Computed values

Formula & Case & Method & Distance from the Ag atom to its nearest neighbour, P (charge +2) [Å] & Displacement of the Ag atom from the lattice site (charge +2) [Å] & Distance from the Ag atom to its nearest neighbour, P (charge +1) [Å] & Displacement of the Ag atom from the lattice site (charge +1) [Å] & Distance from the Ag atom to its nearest neighbour, P (charge 0) [Å] & Displacement of the Ag atom from the lattice site (charge 0) [Å] \\
\hline
zinc-blende BP & Ag replacing B & DD-RSH-CAM & 2.25 & 0.23 & 2.26 & 0.15 & 2.25 & 0.11 \\